Computed values

Compound	Space group	Case	Method	Result
RuCo5Ni	Cm	+2.4% uniaxial strain along [010]	GGA-PBEsol	density of states within about 0.2 eV of the Fermi energy 1.473 states/eV per atom; spin polarization near E_F -39.54 %; largest local spin magnetic moment μ_spin 1.749 Bohr magnetons
RhZr	Pm-3m	-	r2SCAN+rVV10	density of states within about 0.2 eV of the Fermi energy 0.915 states/eV per atom; mean carrier speed at the Fermi energy 5.694 10⁵ m/s
TiCl3	-	sheet	r2SCAN meta-GGA	density of states within about 0.2 eV of the Fermi energy 0.826 states/eV per atom; spin polarization near E_F 100 %; largest local spin magnetic moment μ_spin 0.786 Bohr magnetons
HfNbO4	R-3m, No. 166	-2% biaxial strain in the (0001) plane	GGA-PBEsol	density of states within about 0.2 eV of the Fermi energy 0.826 states/eV per atom; E_strained − E_unstrained 6.872 meV atom⁻¹; average in-plane normal stress (+ tensile, − compressive) -6.186 GPa
Hf2Ti2NbN5	R3m, No. 160	-	TPSS	density of states within about 0.2 eV of the Fermi energy 0.365 states/eV per atom
Ge3C	P2/m, No. 10	+2.4% biaxial strain in the (001) plane, other dimensions held	r2SCAN meta-GGA	density of states within about 0.2 eV of the Fermi energy 0.136 states/eV per atom; E_strained − E_unstrained 13.10 meV atom⁻¹; average in-plane normal stress (+ tensile, − compressive) 4.684 GPa
α-Ti	P63/mmc, No. 194	-	WC	density of states within about 0.2 eV of the Fermi energy 1.172 states/eV per atom; mean carrier speed at the Fermi energy 2.627 10⁵ m/s
Pt3PdGeSi3	Pm, No. 6	+3% biaxial strain in the (010) plane	revPBE	density of states within about 0.2 eV of the Fermi energy 0.280 states/eV per atom
Ge2NbAsTe5	P3m1, No. 156	-	DFT-LDA	density of states within about 0.2 eV of the Fermi energy 0.521 states/eV per atom
HfWO4	P4/mmm	-	r2SCAN meta-GGA	density of states within about 0.2 eV of the Fermi energy 0.697 states/eV per atom
La2Mn2O3Se2	I4/mmm, No. 139	no spin	TPSS	density of states within about 0.2 eV of the Fermi energy 0.907 states/eV per atom
ordered ZrS1.5Te0.5	P3m1, No. 156	-	r2SCAN+rVV10	density of states within about 0.2 eV of the Fermi energy 0.422 states/eV per atom